Computed values

[r2SCAN+D3(BJ)-ATM] SrLaO4 [Cm, monoclinic], (010) face, film thickness 4.1 Å: E_surf = 0.89 J/m²